Compound; Case; Method; Remark; Enthalpy at 298 K relative to the separated reactants [kJ/mol]
product complex (PC) for the ligand exchange NiCl2(g) + Zn(C2H5)2(g) → Ni(C2H5)Cl(g) + Zn(C2H5)Cl(g); in the S = 1 spin state; r2SCAN-D4//ωB97X-D3(BJ); not checked against measurements; -139.3